rigid-ion Morse (force field) predicts that MgZnGe2O6 (No. 146) (biaxial ε_∥ = +1%, (0001) plane) has an average volume per atom of 10.0 A^3/atom.
PET-OMat-S (machine-learned potential) predicts that Zr5HfCN5 (No. 156) (under uniaxial strain of -1.5% in the [1-100] direction) has an average volume per atom of 12.1 A^3/atom.
MACE-MPA-0 (machine-learned potential) predicts that NbO2 (niobium dioxide) (No. 88) has an average volume per atom of 12.2 A^3/atom.
DFT-r2SCAN predicts that ScIn2YN4 (No. 156) has an average volume per atom of 15.8 A^3/atom.
DFT-r2SCAN gives HfZr2TiN4 (No. 10) an average volume per atom of 11.3 A^3/atom.
DFT-PBE predicts that Zr4Mo5Fe3 (No. 12) (under uniaxial strain of +2% in the [010] direction) has an average volume per atom of 17.0 A^3/atom.
MACE-MPA-0 (machine-learned potential) gives TiGaSb (No. 43) (biaxial ε_∥ = +2.4%, (010) plane) an average volume per atom of 18.7 A^3/atom.
rVV10 gives WMoTe4 (No. 187) (under uniaxial strain of +0.8% in the [1-100] direction) an average volume per atom of 26.7 A^3/atom.